formula & system & functional & remark & C_Q (e²qQ/h) of ⁶⁷Zn [MHz] & asymmetry η$_{Q}$ of the quadrupole coupling tensor \\
\hline
amorphous phase of InGaZnO$_{4}$ (270 K/ps quench) & Zn atom (bonded to 4 O at 1.86 to 2.15 Å), defect-free, melt-quenched sample 2 & DFT (r2SCAN) & such values missed their lab check; a learned potential made the glass & 31.2 & 0.62 \\